DFT results

transition-state theory on optB88-vdW//r2SCAN+rVV10 run on amorphous TiO2 with 4.1 OH per nm², tetrakis(dimethylamido)hafnium adsorbed on a full inhibitor layer of pyridine (bound by pyridine + H* → C5H6N*; 1.4 per nm²), 1.46 nm² cell (remark: not checked against measurements; one patch of a glass that a learned potential made; the reference layer relaxed to a lower form; with estimated vibrations) finished: E_a(molecular desorption, 250 °C) in the Arrhenius rate law = 1.82 eV, decadic logarithm of the molecular desorption rate constant in s⁻¹ at 150 °C = 1.2, decadic logarithm of the molecular desorption rate constant in s⁻¹ at 250 °C = 5.4, decadic logarithm of the molecular desorption rate constant in s⁻¹ at 350 °C = 8.2
ωB97M-V/SMD//B3LYP-D4 run on first transition state in the aqueous cleavage of the Si-H bond of Si(SiH3)(SnH3)(OH)-H (a cluster model of SiGeSn) by OH⁻, 3 further explicit waters, etchant at 1 mol/L, associative path; at this point: Si-O forms finished: WBI of the Si–H bond to the leaving group = 0.85, IAO atomic charge at the Si centre = 0.67 e, IAO partial charge of the leaving hydrogen atom = -0.21 e, Wiberg bond index (WBI) for the incipient Si–O bond = 0.14
r2SCAN run on bulk GaAs (F-43m) in which 3.12% of the arsenic sites are occupied by germanium (impurity density 6.9×10²⁰ cm⁻³), neutral dopant in a -43m configuration, repeated periodically, cell clamped at the dopant-free r2SCAN lattice (remark: not checked against measurements) finished: average first-shell distance around germanium = 2.410 angstrom, displacement Δr of Ge relative to the host lattice site = 0.00 angstrom, mean radius R_1 of the replaced atom's first coordination shell in the dopant-free host = 2.454 angstrom
r2SCAN+rVV10 run on chlorine-passivated Si(100)-2×1 surface with one chlorine atom on each dimer atom, etch step (*O)(*Si)(*SiCl)SiCl + Cl2(g) → (*O)(*Si)SiCl2 + *SiCl2 (Cl2 breaking the Si-Si dimer bond; O inserted in one of its back bonds), in-plane cell area of 1.18 nm² (remark: this method missed its lab check on barriers; a lower path may exist; the molecule's second half may instead land elsewhere or escape) finished: reverse barrier height = 2.74 eV